Calculated properties

ωB97M-V/SMD//B3LYP-D4 predicts that the first intermediate in the aqueous cleavage of the Si-Ge bond of Si(GeH3)(SiH3)(OH)-GeH3 (a cluster model of SiGe) by HF2⁻ (3 further explicit waters, etchant at 1 mol/L, associative path; at this point: adduct) has a Wiberg index of the scissile Si–Ge bond to the leaving group of 0.71, an IAO net charge q(Si) of the central atom of 0.86 e, a partial charge on the leaving germanium from intrinsic atomic orbital analysis of -0.02 e and a Wiberg index of the Si–F bond just formed of 0.37. ωB97M-V/SMD//B3LYP-D4 predicts that the intermediate formed when HO2⁻ oxidizes the Si-Ge bond of the SiGe model cluster Si(OH)3-Ge(GeH3)3 in water (3 further explicit waters, etchant at 1 mol/L, multistep oxidation; at this point: adduct) has a Wiberg index of the scissile Si–Ge bond to the leaving group of 0.75, an IAO net charge q(Si) of the central atom of 1.60 e and a partial charge on the leaving germanium from intrinsic atomic orbital analysis of -0.22 e. ωB97M-V/SMD//B3LYP-D4 gives the reaction intermediate for oxidation of the Si-Ge bond in Si(OH)3-Ge(GeH3)3 (SiGe cluster) by aqueous H2O2 (3 further explicit waters, etchant at 1 mol/L, multistep oxidation; at this point: adduct) a Wiberg index of the scissile Si–Ge bond to the leaving group of 0.78, an IAO net charge q(Si) of the central atom of 1.59 e and a partial charge on the leaving germanium from intrinsic atomic orbital analysis of -0.23 e. ωB97M-V/SMD//B3LYP-D4 gives the initial TS of Si–Ge bond oxidation in Si(GeH3)(OH)2–GeH3 (SiGe cluster model) by H2SO5 in aqueous solution (3 further explicit waters, etchant at 1 mol/L, its parts already together, multistep oxidation; at this point: Si-O forms and H transfer) a Wiberg index of the scissile Si–Ge bond to the leaving group of 0.92, an IAO net charge q(Si) of the central atom of 1.09 e, a partial charge on the leaving germanium from intrinsic atomic orbital analysis of 0.19 e and a Si-O Wiberg bond order (forming bond) of 0.18. ωB97M-V/SMD//B3LYP-D4 gives the second transition state in the aqueous oxidation of the Si-Ge bond of SiH(GeH3)(OH)-GeH3 (a cluster model of SiGe) by H2O2 with F⁻ (3 further explicit waters, etchant at 1 mol/L, its parts already together, multistep oxidation; at this point: Ge-O forms, Si-Ge breaks, O-O breaks and 2 H transfers) a Wiberg index of the scissile Si–Ge bond to the leaving group of 0.64, an IAO net charge q(Si) of the central atom of 0.97 e and a partial charge on the leaving germanium from intrinsic atomic orbital analysis of 0.08 e. ωB97M-V/SMD//B3LYP-D4 gives the second intermediate in the aqueous cleavage of the Si-Ge bond of SiF3-Ge(GeH3)3 (a cluster model of SiGe) by F⁻ (3 further explicit waters, etchant at 1 mol/L, associative path; at this point: adduct) a Wiberg index of the scissile Si–Ge bond to the leaving group of 0.71, an IAO net charge q(Si) of the central atom of 1.78 e, a partial charge on the leaving germanium from intrinsic atomic orbital analysis of -0.24 e and a Wiberg index of the Si–O bond just formed of 0.35. ωB97M-V/SMD//B3LYP-D4 predicts that the intermediate formed when HO2⁻ oxidizes the Si-Ge bond of the SiGe model cluster Si(GeH3)(SiH3)(OH)-GeH3 in water (3 further explicit waters, etchant at 1 mol/L, multistep oxidation; at this point: adduct) has a Wiberg index of the scissile Si–Ge bond to the leaving group of 0.63, an IAO net charge q(Si) of the central atom of 0.86 e and a partial charge on the leaving germanium from intrinsic atomic orbital analysis of -0.09 e. ωB97M-V/SMD//B3LYP-D4 predicts that the first intermediate in the cleavage of the Si–Ge bond of the SiGe cluster model SiH2(GeH3)-GeH3 by OH⁻ in water (4 further explicit waters, etchant at 1 mol/L, associative path; at this point: adduct) has a Wiberg index of the scissile Si–Ge bond to the leaving group of 0.62, an IAO net charge q(Si) of the central atom of 0.65 e, a partial charge on the leaving germanium from intrinsic atomic orbital analysis of -0.09 e and a Wiberg index of the Si–O bond just formed of 0.45. ωB97M-V/SMD//B3LYP-D4 predicts that the third transition state in the aqueous cleavage of the Si-Ge bond of Si(GeH3)(OH)2-GeH3 (a cluster model of SiGe) by HF with HCl (3 further explicit waters, etchant at 1 mol/L, its parts already together, associative path; at this point: Si-Ge breaks) has a Wiberg index of the scissile Si–Ge bond to the leaving group of 0.19, an IAO net charge q(Si) of the central atom of 1.52 e and a partial charge on the leaving germanium from intrinsic atomic orbital analysis of -0.36 e. ωB97M-V/SMD//B3LYP-D4 predicts that the first transition state (TS1) in the aqueous reaction of F⁻ with SiH2(GeH3)-GeH3 (SiGe model cluster, Si-Ge scission) (1 further explicit water, etchant at 1 mol/L, associative path; at this point: Si-F forms) has a Wiberg index of the scissile Si–Ge bond to the leaving group of 0.99, an IAO net charge q(Si) of the central atom of 0.41 e, a partial charge on the leaving germanium from intrinsic atomic orbital analysis of 0.23 e and a Si-F Wiberg bond order (forming bond) of 0.11. ωB97M-V/SMD//B3LYP-D4 predicts that TS2 (aqueous Si–Ge cleavage by OH⁻, SiH2(GeH3)-GeH3 cluster model of SiGe) (no further explicit waters, etchant at 1 mol/L, associative path; at this point: Si-Ge breaks) has a Wiberg index of the scissile Si–Ge bond to the leaving group of 0.39, an IAO net charge q(Si) of the central atom of 0.78 e and a partial charge on the leaving germanium from intrinsic atomic orbital analysis of -0.21 e.